DFT results

## SnGe (P6_3mc)
LDA+SOC results
remark: doubtful: it includes the strain energy of another functional's geometry
energy relative to the P2/c phase: -53.14 meV per atom